Computed values

ωB97M(2) with measured sublimation enthalpies gives the reaction Rh(EtCp)(CO)2(g) + 7 O2(g) → Rh(s) + 7 CO2(g) + 2 CO(g) + 9/2 H2(g) (remark: the same calculation in ωB97M-V missed its lab check) a reaction enthalpy at 298 K of -27.76 eV.
CCSD(T) with measured sublimation enthalpies gives the reaction Ir(acac)(CO)2(g) + 6 O2(g) → Ir(s) + 7 CO2(g) + 3/2 H2(g) + 2 H2O(g) (acac: acetylacetonate) a reaction enthalpy at 298 K of -26.61 eV.